r²SCAN run on Ta₂N (P3̄1m, no. 162), vacancy-mediated migration of yttrium, occupying the Ta lattice site, associated with a missing Ta atom finished: Bader charge of Y in the lowest-energy configuration = 1.48 e, magnetic moment of Y in the lowest-energy state = 0 μB, ground-state relaxation volume = 2.7 Å^3, shortest Y-N distance in the lowest-energy state = 2.27 Å
r²SCAN run on RhSi (Pnma, no. 62), vacancy-mediated migration of yttrium, replacing rhodium, paired with a rhodium vacancy, b the shortest and c the longest axis finished: Bader atomic charge of yttrium in the transition-state configuration = 1.67 e, m_Y at the TS = 0 μB, saddle-point relaxation volume = 16.5 Å^3, minimum Y-Si distance at the transition state = 2.74 Å, minimum Y-Rh distance at the transition state = 2.77 Å